DFT results

PET-MAD-S 1.6 (machine-learned potential) gives monoclinic Pb3Sn3C4Ge2 (space group Cm) a bulk modulus of 78 GPa.
PET-OMAD-S (machine-learned potential) gives TaNb2Au6In3 (space group Cmmm) a bulk modulus of 119 GPa.